First-principles data

SrCuGa (space group P6₃/mmc) by BEEF-vdW -> density of states within about 0.2 eV of the Fermi level 0.803 states/eV per atom
IrPdCuGa (space group F-43m), under 10 GPa pressure by MS2 -> density of states within about 0.2 eV of the Fermi level 0.341 states/eV per atom, mean Fermi velocity 5.772 10⁵ m/s
RhPd (space group R-3m) by rSCAN -> density of states within about 0.2 eV of the Fermi level 1.663 states/eV per atom, mean Fermi velocity 3.824 10⁵ m/s, Drude plasma energy (mean over directions) 7.605 eV, Drude plasma energy (in the basal plane) 7.594 eV, Drude plasma energy (along c) 7.627 eV, resistivity times mean free path, ρλ (mean over directions) 4.211 10⁻¹⁶ Ω m²
Ni₂InSb (space group P-6m2) by LDA -> density of states within about 0.2 eV of the Fermi level 0.526 states/eV per atom, mean Fermi velocity 6.506 10⁵ m/s
Y₂ScInO (space group P4/mmm) by r²SCAN -> density of states within about 0.2 eV of the Fermi level 0.692 states/eV per atom, Drude plasma energy (mean over directions) 3.598 eV, Drude plasma energy (in the basal plane) 3.658 eV, Drude plasma energy (along c) 3.474 eV, resistivity times mean free path, ρλ (mean over directions) 14.26 10⁻¹⁶ Ω m², resistivity times mean free path, ρλ (in the basal plane) 14.19 10⁻¹⁶ Ω m²
TaNbGe (space group Fmmm), [001] axis strained uniaxially by +2% by WC -> density of states within about 0.2 eV of the Fermi level 0.693 states/eV per atom
ZrSe₃ (zirconium triselenide) (space group P2₁/m), ε_biax = -3% in the (001) plane by LDA -> density of states within about 0.2 eV of the Fermi level 0.147 states/eV per atom
BaPtIrGe₂ (space group I-4m2) by PBEsol -> density of states within about 0.2 eV of the Fermi level 0.420 states/eV per atom
HfAuCl6 (space group P-1) by r2SCAN+D3(BJ) -> density of states within about 0.2 eV of the Fermi level 0.584 states/eV per atom
HfTiGe4 (space group Amm2), +2.4% biaxial strain in the (001) plane by LDA -> density of states within about 0.2 eV of the Fermi level 0.352 states/eV per atom, energy relative to the unstrained cell 14.47 meV/atom, mean in-plane stress, positive in tension 5.735 GPa
trigonal barium silicide (space group P-3m1) by LDA -> density of states within about 0.2 eV of the Fermi level 0.353 states/eV per atom, mean Fermi velocity 6.020 10⁵ m/s
CaMg₂Ga₄ (space group I4/mmm) by BEEF-vdW -> density of states within about 0.2 eV of the Fermi level 0.476 states/eV per atom
γ-TiCu (space group P4/nmm), -2.4% biaxial strain in the (100) plane by HSE06 -> density of states within about 0.2 eV of the Fermi level 0.413 states/eV per atom, mean Fermi velocity 5.001 10⁵ m/s, energy relative to the unstrained cell 10.10 meV/atom, mean in-plane stress, positive in tension -5.009 GPa
TiIrCoIn (space group F-43m) by r²SCAN -> density of states within about 0.2 eV of the Fermi level 0.356 states/eV per atom, mean Fermi velocity 4.189 10⁵ m/s, spin polarisation near the Fermi level 78.06 %, largest spin moment on one atom 1.427 μB
Zn₂Ge₂Bi₃As (space group C2), at the lattice parameters of Zn₂Sn₂Bi₃As by SG4 -> density of states within about 0.2 eV of the Fermi level 0.114 states/eV per atom
Nb₃SeS₅ (space group R3) by r²SCAN -> density of states within about 0.2 eV of the Fermi level 0.603 states/eV per atom
Ir₃Ni₂ (space group C2/m) by PBEsol -> density of states within about 0.2 eV of the Fermi level 1.112 states/eV per atom, shear modulus (Hill average) 165.0 GPa, Young's modulus (Hill average) 423.7 GPa, Poisson's ratio (Hill average) 0.284, longitudinal speed of sound in a polycrystal 5.481 km/s, transverse speed of sound in a polycrystal 3.011 km/s
ZrNi₂P₂ (space group I4/mmm) by LDA -> density of states within about 0.2 eV of the Fermi level 0.388 states/eV per atom
In₆LuScO₂ (space group Fm-3m), at the lattice parameters of Y₆LuScO₂ by rMS-RPBEl -> density of states within about 0.2 eV of the Fermi level 0.764 states/eV per atom
LaCuAl₂Ga (space group I4mm) by PBEsol -> density of states within about 0.2 eV of the Fermi level 0.285 states/eV per atom, shear modulus (Hill average) 58.58 GPa, Young's modulus (Hill average) 144.5 GPa, elastic constant C11 159.9 GPa, elastic constant C12 41.19 GPa, elastic constant C13 68.00 GPa
NiTe (nickel monotelluride) (space group R-3m) by HSE12s+SOC -> density of states within about 0.2 eV of the Fermi level 0.531 states/eV per atom, mean Fermi velocity 6.401 10⁵ m/s
WMoTaC₃ (space group P-6) by HISS -> density of states within about 0.2 eV of the Fermi level 0.281 states/eV per atom
SrTaN2 (space group R-3m) by SG4 -> density of states within about 0.2 eV of the Fermi level 0.338 states/eV per atom, mean Fermi velocity 5.850 10⁵ m/s, Drude plasma energy (mean over directions) 5.247 eV, Drude plasma energy (in the basal plane) 5.605 eV, Drude plasma energy (along c) 4.444 eV, resistivity times mean free path, ρλ (mean over directions) 11.83 10⁻¹⁶ Ω m²
YScAsTe (space group R3m) by HSE06 -> density of states within about 0.2 eV of the Fermi level 0.448 states/eV per atom, mean Fermi velocity 4.297 10⁵ m/s
SrGaN (space group P4/nmm) by mBEEF -> density of states within about 0.2 eV of the Fermi level 0.167 states/eV per atom
BaAg3Ga (space group I4mm) by HSE06 -> density of states within about 0.2 eV of the Fermi level 0.374 states/eV per atom
ZrSn₂ (space group Cmcm) by PBEsol -> density of states within about 0.2 eV of the Fermi level 0.354 states/eV per atom, shear modulus (Hill average) 53.07 GPa, Young's modulus (Hill average) 133.9 GPa, Poisson's ratio (Hill average) 0.262, longitudinal speed of sound in a polycrystal 4.499 km/s, transverse speed of sound in a polycrystal 2.557 km/s
MgCdZn2 (space group I4/mmm), on the lattice of MgAuZn2 by HSE12 -> density of states within about 0.2 eV of the Fermi level 0.250 states/eV per atom, mean Fermi velocity 12.30 10⁵ m/s
Ga₄NP₂As (space group R3m), under 6 GPa pressure by r²SCAN -> density of states within about 0.2 eV of the Fermi level 0.041 states/eV per atom
Rh₃PtAl₄ (space group Pmmm) by HSE12s -> density of states within about 0.2 eV of the Fermi level 0.216 states/eV per atom
AgCdSn (space group I4mm) by LDA -> density of states within about 0.2 eV of the Fermi level 0.363 states/eV per atom
MgIr₃ (space group Imm2), ε_biax = -2.25% in the (001) plane by LDA -> density of states within about 0.2 eV of the Fermi level 0.440 states/eV per atom, mean Fermi velocity 5.915 10⁵ m/s, energy relative to the unstrained cell 25.47 meV/atom, mean in-plane stress, positive in tension -13.53 GPa